rigid-ion Morse (force field) run on Sr3MgCo2O6 (C2) (remark: not the ground state) finished: bulk modulus = 78 GPa
r²SCAN run on MnSn4 (Fmmm) finished: bulk modulus = 53 GPa
SevenNet-0 (machine-learned potential) run on Ta3NbV4Al4 (Pmm2) (remark: doubtful: it relaxed to a cell whose proportions differ from the given one's by over 8%) finished: bulk modulus = 155 GPa
PET-MAD-S 1.6 (machine-learned potential) run on LiClF6 (R-3) (remark: doubtful: it relaxed to a cell whose proportions differ from the given one's by over 8%) finished: bulk modulus = 13 GPa
MACE-MPA-0 (machine-learned potential) run on MgHgSn2As3P (P1) finished: bulk modulus = 50 GPa
HSE run on FeCuP (P4/nmm) finished: bulk modulus = 173 GPa
SevenNet-0 (machine-learned potential) run on Ag3AlGa2Se6 (C2) finished: bulk modulus = 47 GPa
GGA-PBEsol run on BiScF6 (R-3) finished: bulk modulus = 8 GPa
r²SCAN run on AlGaTe3 (Cc) finished: bulk modulus = 26 GPa
GGA-PBEsol run on MgTi2C (R3m) finished: bulk modulus = 101 GPa
SevenNet-0 (machine-learned potential) run on Zr2ZnAl (Pmmm) finished: bulk modulus = 95 GPa
PET-OMAD-S (machine-learned potential) run on In2SbAsS6 (Pmn21) finished: bulk modulus = 25 GPa
PET-OMat-S (machine-learned potential) run on NbZrCN (Pmm2) finished: bulk modulus = 243 GPa
GGA-PBEsol run on YCoH6 (R-3m) finished: bulk modulus = 89 GPa
GGA-PBEsol run on NaLiTa2S4 (P-3m1) finished: bulk modulus = 90 GPa
PET-MAD-S 1.6 (machine-learned potential) run on YLuH4S4Cl2 (Pm) finished: bulk modulus = 22 GPa
GGA-PBEsol run on LaPt2AgSi2 (P-3m1) finished: bulk modulus = 137 GPa
PET-OMat-S (machine-learned potential) run on CaInAuAl (Cmc21) finished: bulk modulus = 58 GPa
HSE run on SrRhSi (P4/nmm) finished: bulk modulus = 42 GPa
HSE run on La2Lu4CuAg (I4mm) finished: bulk modulus = 45 GPa
PET-OMat-S (machine-learned potential) run on Na3AgLi2Sb2 (P3m1) finished: bulk modulus = 25 GPa
GGA-PBEsol run on TaTiCN (Pmm2) finished: bulk modulus = 275 GPa
PET-OMAD-S (machine-learned potential) run on ZrAuAl2 (P4/mmm) finished: bulk modulus = 119 GPa
GGA-PBEsol run on NaLiNb2O4 (P-3m1), superlattice period 1 + 1 finished: bulk modulus = 162 GPa